Calculated properties

Compound & Symmetry & Case & Theory & Remark & Result \\
\hline
amorphous Ga-Zn oxide (Ga:Zn = 1:2) & - & O atom (bonded to 1 Ga and 3 Zn; 3.46 Å from the defect) at interstitial H (charge -1; as a hydroxyl; nearest metals Ga at 2.3 Å, Zn at 2.3 Å, Zn at 2.4 Å, Zn at 2.6 Å and Zn at 2.7 Å) & LAK on r²SCAN geometries & such values missed their lab check; a learned potential made the glass; metals trap two of the electrons, and in HSE06 such forms are almost never as stable as charge +1; includes a lasting rearrangement of the glass & ¹⁷O C_Q -1.33 MHz \\
interstitial carbon at an asymmetric 64° grain boundary in hexagonal close-packed ruthenium, boundary planes (8 $\bar{9}$ 1 12)/(3 2 $\bar{5}$ $\bar{1}$8) & - & MLFF-screened site, rank 1 out of 106 counting from the most stable, areal solute concentration 0.8 atoms/nm² & LAK + Landauer transport & the same calculation in r2SCAN missed its lab check on pure metals' clean boundaries & impurity-induced excess boundary resistance (resistance × area) 0.015 fΩ m²; specific resistance 0.714 fΩ m²; electron reflection coefficient R (mean), (8 $\bar{9}$ 1 12) side incidence 54.3 %; electron reflection coefficient R (mean), (3 2 $\bar{5}$ $\bar{1}$8) side incidence 56.2 %; conductance per area from the Landauer formula 0.7745 ×10¹⁵ S/m² \\
IrAl & Pm$\bar{3}$m, #221 & randomly located aluminum vacancy defects (V_Al), c = 2.8/100 per lattice site, or 6% relative to Al sites only & PBEsol & - & typical Al–Al NN distance 2.95 Å; typical interatomic distance from aluminum to the closest iridium atom 2.55 Å; typical Ir–Ir NN distance 2.96 Å \\
amorphous In-Ga-Zn oxide (In:Ga:Zn = 5:1:6) & - & O atom (neighbours Zn at 1.90 Å (which has 4 O), In at 2.05 Å (5 O), In at 2.14 Å (6 O); 2.43 Å from the defect) at an O vacancy holding two H (charge +1; as two H on metals; the missing O was bonded to 2 In and 1 Ga; nearest metals Ga at 1.7 Å, In at 2.1 Å, Zn at 3.1 Å, In at 3.3 Å and Zn at 3.3 Å) & HSE06 on r²SCAN geometries & a learned potential made the glass; the structure isn't a minimum in HSE06; this form is never the stable one in HSE06 & contact hyperfine parameter for O-17 -35.9 MHz; smallest-magnitude principal value of the ¹⁷O hyperfine tensor -11.5 MHz; ¹⁷O hyperfine principal value (intermediate in magnitude) -11.7 MHz; principal ¹⁷O HFCC (largest in magnitude) -84.4 MHz \\
m-hafnium dioxide & - & Hf vacancy neighboring a Si-for-Hf substitution (V$_\text{Hf}$–Si$_\text{Hf}$), charge -4, C1 symmetry, local vibrational mode: the 2nd highest of 3, mainly a stretch of O-Si & PBEsol at r²SCAN's lattice & its lab check passed, but had no case like this & ω$_{harm}$ 1011 1/cm \\
O vacancy in a stack of amorphous Al$_{2}$O$_{3}$ sandwiched between TiN(001) electrodes & - & in the a-Al$_{2}$O$_{3}$ dielectric, 8.7 Å from the terminating plane of the electrode at interface 2, first shell of 3 Al, density per area 8.6×10¹³ cm⁻² & HSE06 & one site in one model & charge state of the defect when the electrode sets the Fermi level 0.00 e; ΔN$_{Bader}$ of the electrode due to the defect (positive for electrons gained) -0.01; minimum Al–Al separation across the vacancy 2.94 Å \\
OH adsorbed on the Rh(111) surface with 1.9 preadsorbed acetylacetonate ligands per nm² & - & 1.57 nm² cell, acac: acetylacetonate & RPBE//rev-vdW-DF2 & the same calculation in rev-vdW-DF2 missed its lab check on clean surfaces; the clean surface's cell may differ in width & change in adsorption energy relative to the clean surface (positive = weaker binding) -0.10 eV \\
TiCpCl adsorbed on Si-terminated C54-TiSi2(111) & - & - & rev-vdW-DF2 & - & shortest Ti-Si distance (adsorbate Ti, surface Si) 2.64 Å; shortest bond between an Ti atom of the adsorbate and an Ti atom of the surface 2.92 Å; shortest Cl-Ti distance (adsorbate Cl, surface Ti) 2.57 Å; longest titanium-carbon bond length in the adsorbate 2.40 Å; longest C-C bond length in the adsorbate 1.42 Å; d_Ti–Cl of the adsorbed species 2.51 Å \\
gas-phase reaction TaCl2(OH)3 → TaCl2(OH)2 + OH & - & - & CCSD(T)//PBE0-D3(BJ) & not checked against measurements & bond strength as the dissociation enthalpy at T = 298 K 458.6 kJ mol⁻¹ \\
amorphous In-Zn-O with In:Zn = 1:3 & - & O atom (bonded to 1 In and 3 Zn at 1.89 to 2.22 Å), quenched structure 2, no defects & r²SCAN with semicore states & such values missed their lab check; a learned potential made the glass & ¹⁷O C_Q 1.70 MHz \\
the gas-phase dissociative ionization e⁻ + RuCpH(CO) → RuCpH⁺ + CO + 2 e⁻ & - & - & PBE0-D3(BJ)//ωB97X-D3(BJ) & not checked against measurements & thermodynamic threshold energy at 0 K 9.36 eV \\
Br-adsorbed Ag(100) (θ = 0.8 Br/nm², initially adsorbate-free surface) & - & lateral cell area of 1.33 nm² & r²SCAN+rVV10 & - & mean net atomic charge (Bader) of added Br with 4 Ag neighbors -0.49 e; average Br–Ag distance for added Br with 4 bonded Ag neighbours 2.845 Å \\